First-principles data

compound & system & theory & remark & result \\
\hline
SiH3OH adspecies on the Si termination of Mo5Si3(110) & - & r²SCAN+rVV10//rev-vdW-DF2 & the same calculation in rev-vdW-DF2 missed its lab check & adsorbate binding energy (negative = attractive) -1.52 eV; formation energy taking H2O(g), SiH4(g) and H2(g) as reference states -2.20 eV \\
Si0.5Ge0.5(100)-(2×1), with one Cl on each dimer atom & reaction PCl3 → PCl2* + Cl* (opening one of the surface's Si-Ge bonds), 1.22 nm² cell, gas at 10 Pa & transition-state theory on r²SCAN+rVV10 & this method missed its lab check on sticking probabilities; one random arrangement of the alloy; the product can fall back, so it assumes a further step that takes 1 s & log₁₀ of the net reaction rate per surface site (s⁻¹) at 150 °C, side reactions ignored -22.4; log₁₀ of the net reaction rate per surface site (s⁻¹) at 250 °C, side reactions ignored -20.6; log₁₀ of the net reaction rate per surface site (s⁻¹) at 350 °C, side reactions ignored -19.3; log₁₀ of the net reaction rate per surface site (s⁻¹) at 450 °C, side reactions ignored -18.4 \\
gaseous GeH2(vinyl) & name: dihydrido(vinyl)germanium & ωB97X-D3(BJ) & - & central atom–ligand distance d(Ge–H) 1.539 angstrom; central atom–ligand distance d(Ge–C) 1.925 angstrom; narrowest C–Ge–H angle 110 °; θ_max(C–Ge–H) 112 °; angle between two Ge–H bonds 112 ° \\
heavily antimony-doped 3C-SiC (F-43m) with 1.56% carbon-site substitution (7.6×10²⁰ cm⁻³) & neutral dopants in a periodic supercell, undoped r2SCAN lattice parameters, without SOC & r2SCAN meta-GGA & the same calculation in HSE06 missed its lab check & calculated Δ(EC − EV) of the pristine host with the same density n of jellium-compensated electrons -0.006 eV; optical effective mass m*_opt of the dopant-free host with as many extra electrons and a uniform neutralizing background 0.343 m0; unscreened ħω_p (undoped host, same electron count, jellium background) 1.74 eV \\
amorphous mixed oxide of indium, gallium and zinc in the atomic proportions 2:1:2 & O atom (of a hydroxyl; neighbours Zn at 2.08 Å (which has 5 O), In at 2.29 Å (4 O); H at 0.967 Å; 0.97 Å from the defect) at interstitial H (charge -1; as a hydroxyl; nearest metals Zn at 2.5 Å, In at 2.7 Å, Ga at 2.7 Å, Ga at 2.9 Å and Ga at 3.0 Å) & HSE06 ΔSCF on r²SCAN geometries & a learned potential made the glass; it may ionize in a larger cell; metals trap two of the electrons, and in HSE06 such forms are almost never as stable as charge +1; includes a lasting rearrangement of the glass; without the cell's charged background, about 0.2 eV higher per unit of positive charge & ΔEB(O 1s) with respect to the pristine-film O average 0.67 eV \\
two-atom system of uncharged H and Lu in free space & minimum-energy electronic state among those found & scalar-relativistic r²SCAN & - & E(HOMO) at a distance of 0.07 Å -3.71 eV; E(HOMO) at a distance of 0.1 Å -3.70 eV; E(HOMO) at a distance of 0.125 Å -3.69 eV; E(HOMO) at a distance of 0.15 Å -3.66 eV; E(HOMO) at a distance of 0.2 Å -3.61 eV; E(HOMO) at a distance of 0.25 Å -3.61 eV \\
gaseous SnCl3(SMe2) & name: trichloro(dimethyl sulfide)tin & ωB97M-V//ωB97X-D3(BJ) & not checked against measurements & first adiabatic ionization energy 6.69 eV \\
clean W(110) & Mo(CO)6 adsorbed on a full inhibitor layer of butyltrihydroxysilane (bound by Si(nBu)(OH)3 → SiC4H11O3* + ½ H2; 5.4 per nm²), 1.48 nm² supercell & r²SCAN+rVV10 & not checked against measurements & molecular adsorption energy (negative if bound) -0.42 eV \\
gaseous IrCl3 & name: iridium trichloride & ωB97X-D3(BJ) & - & Hirshfeld charge on Ir 0.28 e; lowest Hirshfeld (stockholder) charge at any one chlorine centre -0.10 e; highest net charge on an individual chlorine atom from Hirshfeld population analysis -0.08 e; Ir Hirshfeld spin population 1.36; lowest integrated spin density on a single Cl atom (Hirshfeld partitioning) 0.13; max. Hirshfeld spin on any one Cl atom 0.26 \\
Si(100)-(2×1) passivated with one F per dimer atom (two per dimer) & etch step (*Ge)(*Si)SiF2 + HF(g) → (*Si)SiF3 + *GeH (HF breaking the Si-Ge back bond; once the site has reacted with 1 F2; Ge in place of one of the site's Si neighbours), 1.18 nm² surface cell & transition-state theory on HSE06-D3(BJ)//r²SCAN+rVV10 & r2SCAN+rVV10 missed its lab check on barriers & log10 of the reaction rate per free site (s⁻¹) from the gas at 1 Torr and 25 °C -16.7; log10 of the reaction rate per free site (s⁻¹) from the gas at 1 Torr and 250 °C -8.4; log10 of the reaction rate per free site (s⁻¹) from the gas at 1 Torr and 600 °C -3.9; log10 of the surface reaction rate constant in s⁻¹ at 25 °C, from the adsorbed state -10.8; log10 of the surface reaction rate constant in s⁻¹ at 250 °C, from the adsorbed state -1.0 \\
amorphous Si3N4 with 4.3×10¹⁴ cm⁻² NH2 and 4.3×10¹⁴ cm⁻² NH & Mo(C6H6)2 adsorbed, 1.16 nm² supercell & transition-state theory on rev-vdW-DF2//r²SCAN+rVV10 & not checked against measurements; a structure isn't fully relaxed; one patch of a glass that a learned potential made; the slab has a lower form & Arrhenius activation energy of molecular desorption at 250 °C 0.59 eV; log10(k_des/s⁻¹) for molecular desorption at 150 °C 9.6; log10(k_des/s⁻¹) for molecular desorption at 250 °C 11.0; log10(k_des/s⁻¹) for molecular desorption at 350 °C 11.9; log10(k_des/s⁻¹) for molecular desorption at 450 °C 12.5 \\
wurtzite AlN with Zn on 12.5% of the cation sites and Ti on 12.5% of the cation sites & stress-free, one quasi-random Al36Zn6Ti6N48 cell, lowest unconstrained path found for polarization reversal in 48 formula units & r2SCAN meta-GGA & not checked against measurements & energy barrier to polarisation reversal, ΔEb 74.5 meV per formula unit \\
clean Mo(110) & reaction Mo(C6H6)2 → C12H11Mo* + H* (by C-H scission) at a full inhibitor layer of butanethiol (bound by BuSH → C4H9S* + ½ H2; 5.9 per nm²), less one molecule per cell,, 10 Pa gas pressure, 1.54 nm² cell & transition-state theory on optB88-vdW//r²SCAN+rVV10 & not checked against measurements; a spectator ligand has slipped on or left its metal; a structure isn't fully relaxed; with estimated vibrations & log10 of the reaction probability per impingement at T = 250 °C -27.9 \\
lone nickel adatom on suspended monolayer 1H-WS2 with one oxygen dopant replacing an S atom of the upper face & - & r²SCAN+rVV10 & this method missed its lab check & maximum binding energy over all sites, relative to the free atom (positive = bound) 2.98 eV; saddle-point energy for passing through, measured from the free-atom limit 1.54 eV; energy of the Ni atom at its global minimum site, bulk Ni as reference 1.87 eV; ETS for penetration vs. bulk Ni 6.39 eV; energy at the most stable site relative to an adatom on the pristine sheet 0.02 eV; energy change from an adatom on the pristine sheet to the transition state for crossing the sheet 4.53 eV \\
θ-Al2O3 & Hf(Al), ground-state structure at each charge state q & HSE06 hybrid DFT & not checked against measurements & transition level ε(0/-) measured from the VBM 5.83 eV; pressure coefficient of the energy separation from the VBM up to the (0/-1) level 7 meV/GPa; pressure coefficient of the (0/-1) transition level relative to the conduction band, as depth below the CBM 39 meV/GPa \\
reactant adduct in the vapor-phase ligand-exchange step MoO2F2 + AlI3 → MoO2FI + AlFI2 & spin singlet & PW6B95-D3(BJ)//ωB97X-D3(BJ) & not checked against measurements & ΔH_298 with respect to the isolated reactants -99.8 kJ mol⁻¹ \\